[r2SCAN+rVV10] hydroxylated monoclinic HfO2(001) surface (7.6 bridging OH/nm²), surface O atom (bonded to 2 Hf, and to O of the adsorbate; accepting an H bond from O; 0.2 Å below the adsorbate-free surface's top heavy atom) beside adsorbed atomic O, surface concentration Γ = 0.95 nm⁻²: shortest bond length O-Hf = 2.14 Å, longest bond length O-Hf = 2.17 Å, bond length O-O (to the adsorbate) = 1.49 Å, hydrogen-bond length from H to its acceptor (accepted from O) = 1.81 Å